{"formula": "Si2GeSn", "sg": "P2/m", "case": "Sb substitutional on Si (Sb_Si) (next to 1 Ge and 3 Si), site fraction 1/16", "xc": "r2SCAN", "lattice constant a [angstrom]": 7.159, "lattice constant b [angstrom]": 4.128, "lattice parameter c [angstrom]": 7.110, "average nearest-neighbor distance at the 4-coordinate dopant site [angstrom]": 2.704, "relative variation of the volume per atom [%]": 2.445}
{"formula": "CaC12", "sg": "P6/mmm", "case": "2D form, 3L", "xc": "vdW-DF-C09", "DOS within ~0.2 eV of EF [states/eV per atom]": 0.180}
{"formula": "AsSeCl", "case": "neutral Cl vacancy in a sheet, 36-atom cell", "xc": "PBEsol+D3(BJ)", "remark": "doubtful", "electron affinity (EA) [eV]": 4.6}
{"formula": "TeSO4", "sg": "Cc", "xc": "HSE06", "theoretical widest band gap in the vicinity of the Fermi level [eV]": 4.308, "theoretical E_LUMO − E_HOMO [eV]": 4.308}
{"formula": "Ag3Ga2Al6", "sg": "R-3m", "case": "neutral Al vacancy defect (Vac_Al) (next to 9 Al and 3 Ga), 44 atoms per supercell", "xc": "MS-PBEl", "DOS within ~0.4 eV of EF [states/eV per atom]": 0.337}
{"formula": "Mo15Co", "sg": "Pm-3m", "case": "Pb substitutional on Mo (Pb_Mo) (site 4 of 4), site fraction 1/30", "xc": "r2SCAN", "DOS within ~0.4 eV of EF [states/eV per atom]": 0.620, "spin polarization near EF [%]": 4.26, "cell spin magnetic moment [Bohr magnetons]": 4.313, "largest atomic spin magnetic moment [Bohr magnetons]": 1.926}
{"formula": "ScCu4Ga3O8", "sg": "P2/m", "case": "Cd substitutional on Ga (Cd_Ga) (site 3 of 3), site fraction 1/6", "xc": "AM05", "remark": "doubtful: it includes the strain energy of another functional's geometry", "substitution energy E_sub [eV]": 3.0}
{"formula": "SiGe", "sg": "P21/m", "case": "neutral Si vacancy defect (Vac_Si) (next to 2 Ge and 2 Si), 48 atoms per supercell", "xc": "HSE06", "theoretical widest band gap in the vicinity of the Fermi level [eV]": 0.248, "theoretical E_LUMO − E_HOMO [eV]": 0.000, "measured": "Si0.5Ge0.5 (alloy, amorphous): optical gap 1.43 eV (film, hydrogenated a-Si,Ge:H, about 50 at.% Ge, magnetron sputtered, Tauc plot)"}